{"compound": "Cu", "space_group": "Fm-3m", "system": "brittle cleavage along a (100) sheet of Be solutes occupying Cu lattice sites, 3.92 Be atoms/nm² (1 per 4 primitive surface cells), charge-neutral supercell, cleaved between atomic layers 1.79 Å apart", "method": "r2SCAN+rVV10 on r2SCAN geometries", "remark": "not checked against measurements", "change in rigid work of separation per Be atom relative to the pure crystal [eV]": 0.12, "maximum traction under rigid separation (estimated at the r2SCAN peak-traction opening) [GPa]": 25.4, "relative change in cohesive strength vs. the pure crystal (estimated at the r2SCAN peak-stress separation) [%]": 0.7}